First-principles data

CoNi₂ in C2/m, monoclinic
functional: DFT (r2SCAN)
elastic constant C11: 421 GPa
elastic constant C12: 97.9 GPa
elastic constant C13: 141 GPa
elastic constant C22: 419 GPa
elastic constant C23: 170 GPa
elastic constant C33: 348 GPa

Al₂O₃ (alumina) in C2/m, monoclinic
functional: DFT (r2SCAN)
Al 3p electron count per atom (filled states): 0.7
barycentre of the filled part of the Al 3p band referenced to the valence band edge Ev: -3.57 eV
O 2p electron count per atom (filled states): 5.2
barycentre of the filled part of the O 2p band referenced to the valence band edge Ev: -2.52 eV